r2SCAN meta-GGA run on Hf4C2N (C2/m) finished: mean Bader atomic volume of hafnium = 14.4 Å³, mean Bader atomic volume of carbon = 13.5 Å³, mean Bader atomic volume of nitrogen = 12.6 Å³
r2SCAN meta-GGA run on Ti3CrRh2 (Cmmm) finished: electronic density of states at the Fermi level N(E_F) = 0.36 per eV per atom